First-principles data

Within HSE06 + Boltzmann transport with a constant relaxation time, BaZnGe (P63/mmc) (r2SCAN structure) (remark: the same calculation in r2SCAN missed its lab check on Hall coefficients for a constant mean free path; the mean Hall coefficient's sign depends on the scattering that is assumed; so anisotropic that a polycrystal's value can lie far from the mean) is found to have a low-field ordinary Hall constant at 295 K for a field applied along the a direction (positive if hole-like) of -4.41 ×10⁻¹⁰ m³/C, a normal Hall coefficient at 295 K in a weak magnetic field parallel to c (negative for n-type conduction) of 125 ×10⁻¹⁰ m³/C and a low-field ordinary Hall constant at 295 K, averaged over field directions (positive if hole-like) of 38.7 ×10⁻¹⁰ m³/C.

Ga2Ir (#63) (r2SCAN-relaxed structure, a < c < b) was studied in HSE06 + Boltzmann transport with a constant mean free path (remark: the same calculation in r2SCAN missed its lab check; the mean Hall coefficient's sign depends on the scattering that is assumed; so anisotropic that a polycrystal's value can lie far from the mean), where its low-field ordinary Hall constant at 295 K for a field applied along the a direction (positive if hole-like) equals -5.96 ×10⁻¹⁰ m³/C, its ordinary Hall coefficient for B ∥ b and ω_cτ ≪ 1 at 295 K (R_H < 0 for electrons) equals 2.93 ×10⁻¹⁰ m³/C, its normal Hall coefficient at 295 K in a weak magnetic field parallel to c (negative for n-type conduction) equals 2.71 ×10⁻¹⁰ m³/C and its low-field ordinary Hall constant at 295 K, averaged over field directions (positive if hole-like) equals -0.106 ×10⁻¹⁰ m³/C.